rev-vdW-DF2 gives MoF5* → MoF4* + F* on Mo(110) precovered with 10.7 O/nm² (surface cell area 1.12 nm²) (remark: the layer has a lower arrangement that the search missed; the barrier may be too high, as the path starts above the reactants' lowest state; the layer rearranges into a higher form than its reference, and a lower one may exist) a breaking Mo-F bond distance at the TS of 2.66 Å, an imaginary frequency of the transition state (magnitude, rigid slab) of 84 cm^-1, a q_Bader(ads) at the TS of -1.18 e and a ΔE_ZPE‡ for the forward reaction of -0.01 eV.